| formula | system | method | remark | result |
|---|---|---|---|---|
| α-Al2O3 (0001) (hydroxylated, bridging OH: 15.3 nm⁻²) | C atom (bonded to 2 H, O and C; C-O 1.41 Å, C-C 1.52 Å; one of 3 alike) of intact adsorbed Ti(OEt)4, 0.73 nm⁻² coverage | r²SCAN ΔSCF on r²SCAN+rVV10 geometries | its lab check passed, but had no case like this | C 1s core-level binding energy (CLBE, from the surface's pre-adsorption vacuum level, aligned to one measured peak) 291.08 eV |
| (2×2)-O/Ru(0001) (0.25 ML, hcp hollow) | C atom (in C13H17HfO; bonded to 3 C and Hf; one of 2 alike) of reacted Hf(MeCp)2Me(OMe) (split into C13H17HfO (on O) and CH3 (on Ru)), 0.57 nm⁻² coverage | RPBE ΔSCF on r²SCAN+rVV10 geometries | its lab check passed, but had no case like this; other products may be lower | C 1s BE (vs. E_F, one-point calibration to experiment) 284.72 eV |
| bare W(110) | C atom (bonded to H and 2 C, and to W of the surface; C-C 1.44 to 1.45 Å, C-surface W 2.52 Å; one of 2 alike) of intact adsorbed benzaldehyde, coverage 0.88 per nm² | r²SCAN ΔSCF on r²SCAN+rVV10 geometries | its lab check passed, but had no case like this | C 1s BE (vs. E_F, one-point calibration to experiment) 284.71 eV |
| (0001) face of beta-Si3N4 bearing 6.0 NH2 and 6.0 NH species per square nanometre | C atom (in a molecule with no bond to the surface; bonded to 3 H and C; one of 3 alike) of intact adsorbed dicobalt hexacarbonyl tert-butylacetylene, 0.67 nm⁻² coverage | HSE06 ΔSCF on r²SCAN+rVV10 geometries | its lab check passed, but had no case like this | C 1s core-level binding energy (CLBE, from the surface's pre-adsorption vacuum level, aligned to one measured peak) 289.52 eV |
| bare Ir(111) slab | C atom (bonded to 2 H, N and C; C-N 1.46 Å, C-C 1.52 Å) of intact adsorbed Zr(NEtMe)4, 0.63 nm⁻² coverage | r²SCAN ΔSCF on r²SCAN+rVV10 geometries | its lab check passed, but had no case like this | C 1s BE (vs. E_F, one-point calibration to experiment) 284.69 eV |
| adsorbate-free hexagonal La2O3(0001) | C atom (bonded to 3 H and N; one of 6 alike) of intact adsorbed HfCp(NMe2)3, 0.83 nm⁻² coverage | r²SCAN ΔSCF on r²SCAN+rVV10 geometries | its lab check passed, but had no case like this; a little less sure, as it converged slowly | C 1s core-level binding energy (CLBE, from the surface's pre-adsorption vacuum level, aligned to one measured peak) 290.15 eV |
| fluorinated monoclinic HfO2(-111), with 18.3 F per nm² | C atom (bonded to O and Co; C-O 1.14 Å, C-Co 1.73 Å) of intact adsorbed CoCp(CO)2, coverage 0.76 per nm² | HSE06 ΔSCF on r²SCAN+rVV10 geometries | its lab check passed, but had no case like this; the surface is metastable, as it has a lower form; a bond of the surface opens | C 1s core-level binding energy (CLBE, from the surface's pre-adsorption vacuum level, aligned to one measured peak) 293.62 eV |
| hydroxylated monoclinic ZrO2 (-111) facet with 4.5 μ-OH groups per nm² | C atom (bonded to 3 H and O) of intact adsorbed SiMe3(OMe), 0.75 nm⁻² coverage | HSE06 ΔSCF on r²SCAN+rVV10 geometries | its lab check passed, but had no case like this; a bond of the surface opens | C 1s core-level binding energy (CLBE, from the surface's pre-adsorption vacuum level, aligned to one measured peak) 291.20 eV |